With GFN1-xTB (tight binding), we obtain for 2H-aluminum monophosphide an atomic volume of 22 A^3/atom.
With CHGNet 0.3.0 (machine-learned potential), we obtain for ordered Ca$_{0.5}$Sr$_{0.5}$O$_{2}$ (I422, tetragonal) (+3% uniaxial strain along [001]) a lowest q = 0 optical phonon frequency ν$_{opt}$ (minus sign if imaginary) of 72.23 1/cm.